Simulation summary

| compound | system | theory | remark | log10 of the zero-point-corrected reverse rate per second (at 125 °C) | log10 of the zero-point-corrected reverse rate per second (at 400 °C) |
|---|---|---|---|---|---|
| an O vacancy near the interface of SiO2 on Si0.75Ge0.25(001) strained to Si | 5.7 Å into the amorphous SiO2 from interface 1, total charge 0, reaction: Si-Si + HCl → Si-Cl + H-Si | r²SCAN + transition-state theory with a kT/h prefactor | one path at one site in one model; an end point may not be fully relaxed; may include a change elsewhere in the stack; more than one step, with one saddle converged; not checked against measurements | -19.5 | -6.1 |
| near-interface V_N in a pseudomorphic Al0.25Ga0.75N/GaN(0001) heterostructure | 6.0 Å into the Al0.25Ga0.75N from interface 1, the Ga face, (0001), of GaN against Al0.25Ga0.75N, total charge +1, reaction: the N vacancy + H2 → 2 H on its cations | HSE06 + transition-state theory with a kT/h prefactor | one path at one site in one model; the H2 is bound to the site; not checked against measurements | -9.7 | -0.2 |
| Ga dangling bond back-bonded to three N atoms near the HfO2/GaN(0001) interface | 0.7 Å into the GaN from interface 1, the Ga face, (0001), of GaN against HfO2, total charge 0, reaction: Ga• + NH3 → Ga-NH2 + H | HSE06 + transition-state theory with a kT/h prefactor | one path at one site in one model; the released atom ends up bonded, not free; the path may cross electronic states; an end point may not be fully relaxed; may include a change elsewhere in the stack; more than one step, with one saddle converged; the products have a lower arrangement; the end differs between HSE06 and r2SCAN; not checked against measurements | -1.4 | 4.7 |
| near-interface N-Si2 dangling bond in the Si3N4/Si(001) system | 1.6 Å into the amorphous Si3N4 from interface 1, total charge 0, reaction: N-H → bare N + H in a nearby bond | HISS + transition-state theory with a kT/h prefactor | one path at one site in one model; the bonds that change differ from those named; the products have a lower arrangement; not checked against measurements | 4.6 | 8.2 |
| near-interface O vacancy in Si4O5N2/Si(001) | 4.7 Å into the amorphous Si4O5N2 from interface 1, total charge 0, reaction: among the atoms of Si-Si + HF, a step that breaks F-H and forms Si-H and Si-F | r²SCAN+rVV10 + transition-state theory with a kT/h prefactor | one path at one site in one model; a more direct path may be much lower; may include a change elsewhere in the stack; the products have a lower arrangement; not checked against measurements | -37.9 | -16.9 |
| a Si dangling bond (backed by three N) near the interface of SiO2 on Si3N4 | 2.0 Å into the amorphous Si3N4 from interface 1, total charge +1, reaction: Si-H → bare Si + H on a nearby anion | HISS + transition-state theory with a kT/h prefactor | one path at one site in one model; may include a change elsewhere in the stack; not checked against measurements | 2.8 | 7.1 |
| model 2 of the a-HfO2/a-SiO2 interface with a nearby oxygen vacancy | 1.2 Å into the amorphous SiO2 from interface 1, total charge 0, reaction: Si-Si + HF → Si-F + H-Si | HSE06 + transition-state theory with a kT/h prefactor | one path at one site in one model; an end point may not be fully relaxed; may include a change elsewhere in the stack; the products have a lower arrangement; not checked against measurements | -10.7 | -0.8 |
| a Si dangling bond (backed by three O) near the interface of SiO2 on Si(001) (model 4) | 3.3 Å into the amorphous SiO2 from interface 1, total charge 0, reaction: Si• + H2O → Si-OH + H | r²SCAN + transition-state theory with a kT/h prefactor | one path at one site in one model; the bonds that change differ from those named; a higher saddle may be missing; only one step of a longer route, starting from an intermediate; not checked against measurements | 5.1 | 8.6 |